[HSE06] ordered Ga0.5Al0.5Sb [P-4m2], point defect N_i, alloy with an ordered atomic arrangement: minimum N–Al interatomic distance in charge state 0 = 1.82 Å, minimum N–Al interatomic distance in charge state -1 = 1.80 Å